Compound, Theory, Remark, Result, expt.
SnO2(101) [P42/mnm]/RbDyO2(0001) [R-3m], r2SCAN+rVV10 with HSE06 band edges, 4f levels left out, Ev(SnO2) - Ev(RbDyO2) -2.23 eV; Ec(SnO2) - Ec(RbDyO2) -4.41 eV, -
ZrSe2 on GaSe, r2SCAN+rVV10, -, E_bind 13.0 meV Å⁻²; interlayer separation 3.47 Å; interface dipole barrier 0.117 eV, -
I4/mcm Ta2B(101) on P42/mnm TiO2(100), r2SCAN+rVV10, this method failed a lab check: work of separation, work per unit area to separate the interface into two free surfaces 2.43 J m⁻², -
Pnma SrZnO2(001) on P63/mmc WSe2(0001), r2SCAN+rVV10, -, work per unit area to separate the interface into two free surfaces 0.531 J m⁻²; shortest nearest-neighbor distance across the interface 3.00 Å; potential step due to the interface dipole -0.132 eV, -
Ag(001) on Ta-ended TaN(10−11) (tungsten carbide structure), r2SCAN+rVV10, -, reversible work per unit area to separate the interface into two free surfaces 2.86 J m⁻²; work of adhesion (capped at twice the metal surface energy) 2.59 J m⁻²; wetting angle 0 deg; interface spacing 2.34 Å, -
Fm-3m NaBr(100) on Fm-3m NaF(100), r2SCAN+rVV10, -, work per unit area to separate the interface into two free surfaces 0.221 J m⁻²; shortest nearest-neighbor distance across the interface 2.43 Å; potential step due to the interface dipole 0.548 eV, -
Pm-3m SrMg(110) on Pca21 ZrO2(110), r2SCAN+rVV10, -, shortest nearest-neighbor distance across the interface 1.95 Å; potential step due to the interface dipole 0.594 eV, -
I41/amd TaBO4(100) on Cmcm BaPdS2(110), r2SCAN+rVV10, -, work per unit area to separate the interface into two free surfaces 0.451 J m⁻²; shortest nearest-neighbor distance across the interface 2.88 Å; potential step due to the interface dipole 0.604 eV, -
Pd(111) [Fm-3m]/GeS(100) [Pnma], r2SCAN+rVV10, this method failed a lab check: work of separation, work per unit area to separate the interface into two free surfaces 1.78 J m⁻², -
Ni(111) on Ta2O5(110) (B-type pentoxide structure), r2SCAN+rVV10, this method failed a lab check: a work of adhesion's change between two substrates, reversible work per unit area to separate the interface into two free surfaces 1.41 J m⁻²; work of adhesion (capped at twice the metal surface energy) 1.41 J m⁻²; wetting angle 115 deg, -
1L-WTeSe/1L-ZrS2, r2SCAN+rVV10, -, E_bind 15.9 meV Å⁻²; interlayer separation 3.36 Å; interface dipole barrier -0.146 eV, -
La on a-ZrO2, r2SCAN with HSE06 band edges, a learned potential made the glass; doubtful, EF − Ev at the interface 4.34 eV, -
Re(10-11) [P63/mmc]/Ta3N5(110) [Cmcm], r2SCAN+rVV10, -, shortest nearest-neighbor distance across the interface 2.05 Å; potential step due to the interface dipole 0.919 eV, -
a-Si0.9Ca0.1O1.9/4H-SiC, dielectric-dependent PBE0, a learned potential made the glass, calculated gate dielectric bandgap 8.66 eV, -
Mo(110) on top of α-cristobalite-type SiO2(001), r2SCAN+rVV10 with HSE06 band edges, -, Ec − EF at the interface 2.94 eV, "Mo on SiO2 (amorphous): Schottky barrier for electrons = 3.4 eV (film, 300 K, photoelectric threshold, metal into oxide, internal photoemission)"
Fddd TiSi2(010) on P63/mmc SrCuAs(0001), r2SCAN+rVV10, -, shortest nearest-neighbor distance across the interface 3.13 Å; potential step due to the interface dipole 2.31 eV, -